DFT results

## cubic perovskite SrTiO₃, Zr substitutional on Ti (ZrTi)
HSE06 results
remark: this charge state isn't settled
nearest-neighbor Zr-O distance (charge state +1): 2.04 Å
zirconium displacement from the lattice site in the +1 charge state: 0.03 Å
nearest-neighbor Zr-O distance (charge state 0): 2.05 Å
zirconium displacement from the lattice site in the 0 charge state: 0.00 Å

## alpha-SnO, Zr substitutional on Sn (ZrSn)
HSE06 results
remark: this charge state isn't settled
nearest-neighbor Zr-O distance (charge state +2): 2.03 Å
zirconium displacement from the lattice site in the +2 charge state: 0.16 Å
nearest-neighbor Zr-O distance (charge state +1): 2.05 Å
zirconium displacement from the lattice site in the +1 charge state: 0.23 Å

## tetragonal PbTiO3 [P4mm], Zr on Pb's site
HSE06 results
nearest-neighbor Zr-O distance (charge state +2): 2.14 Å
zirconium displacement from the lattice site in the +2 charge state: 0.28 Å
nearest-neighbor Zr-O distance (charge state +1): 2.16 Å
zirconium displacement from the lattice site in the +1 charge state: 0.28 Å

## tetragonal BaTiO3 [P4mm], Zr on Ba's site
r2SCAN results
remark: the perfect host is probably unstable at 0 K
nearest-neighbor Zr-O distance (charge state +2): 2.06 Å
zirconium displacement from the lattice site in the +2 charge state: 0.81 Å

## rhombohedral YOF [R-3m], Zr on Y's site
DD-RSH-CAM results
nearest-neighbor Zr-O distance (charge state +1): 2.05 Å
zirconium displacement from the lattice site in the +1 charge state: 0.13 Å
nearest-neighbor Zr-O distance (charge state 0): 2.16 Å
zirconium displacement from the lattice site in the 0 charge state: 0.10 Å
nearest-neighbor Zr-O distance (charge state -1): 2.32 Å
zirconium displacement from the lattice site in the -1 charge state: 0.05 Å